First-principles data

DFT (r2SCAN) gives W2PtAg [Amm2] a dimensionless electron–phonon coupling λ_el-ph of 0.848 and an electron MFP at 300 K of 1.821 nm.

LDA+U gives NaTaOCl4 [C2, no. 5] a calculated energy band gap of 2.54 eV.

DFT-PBEsol predicts that Ta4InGeN2 [P-6m2] (on the lattice of V4InGeN2) has a bulk resistivity at room temperature of 31.0 μΩ·cm.

DFT (r2SCAN) gives WRu3 [Pmmn, no. 59] a calculated energy band gap of 0.00 eV.